{"formula": "AlVO4", "sg": "Cmcm, #63", "xc": "DFT-PBEsol", "lowest zone-centre optic mode frequency (negative when imaginary) [1/cm]": 178.6}
{"formula": "Cu6SnMoS8", "sg": "F-43m", "xc": "MACE-MPA-0 (machine-learned potential)", "lowest zone-centre optic mode frequency (negative when imaginary) [1/cm]": 54.70}
{"formula": "C21H12OTe2", "sg": "P2/c, #13", "xc": "r2SCAN+D3(BJ)", "remark": "doubtful: the cells may differ in a second way, such as a distortion that only some of them made, so their differences needn't come from the stated change", "lowest zone-centre optic mode frequency (negative when imaginary) [1/cm]": 17.86}
{"formula": "Cd2As2O7", "sg": "P-1", "xc": "DFT-PBEsol", "lowest zone-centre optic mode frequency (negative when imaginary) [1/cm]": 33.96, "lowest photon energy hν with α ≥ 10 μm⁻¹ [eV]": 3.636, "reflectance at 589 nm [%]": 13.33, "refractive index at a wavelength of 589 nm": 2.148, "k at 589 nm": 0.062, "refractive index at a wavelength of 193 nm": 1.893}
{"formula": "InGaSb2", "sg": "P3m1, #156", "xc": "DFT-PBEsol", "lowest zone-centre optic mode frequency (negative when imaginary) [1/cm]": 31.50}
{"formula": "MgSnGeO5", "sg": "C2/c, #15", "xc": "SevenNet-l3i5 (machine-learned potential)", "lowest zone-centre optic mode frequency (negative when imaginary) [1/cm]": -103.0}
{"formula": "Sc3TaSn2", "sg": "P-3m1", "xc": "PET-OMAD-S (machine-learned potential)", "lowest zone-centre optic mode frequency (negative when imaginary) [1/cm]": 84.59}
{"formula": "NbWAl10", "sg": "P312, #149", "xc": "hybrid DFT (HSE06)", "lowest zone-centre optic mode frequency (negative when imaginary) [1/cm]": 130.4}
{"formula": "Ca3Cu2Cd2P4", "sg": "P-3m1, #164", "xc": "DFT-PBEsol", "lowest zone-centre optic mode frequency (negative when imaginary) [1/cm]": 59.84}
{"formula": "BaSi2", "sg": "P4332, #212", "case": "(001) in-plane biaxial strain of +1.5%, no out-of-plane cell relaxation", "xc": "SevenNet-0 (machine-learned potential)", "lowest zone-centre optic mode frequency (negative when imaginary) [1/cm]": 33.27}
{"formula": "LiNbIrIn", "sg": "F-43m, #216", "xc": "DFT (r2SCAN)", "lowest zone-centre optic mode frequency (negative when imaginary) [1/cm]": 166.1}
{"formula": "Ta2Ir3Co3", "sg": "P-6m2, #187", "xc": "PET-OMat-S (machine-learned potential)", "lowest zone-centre optic mode frequency (negative when imaginary) [1/cm]": 93.16}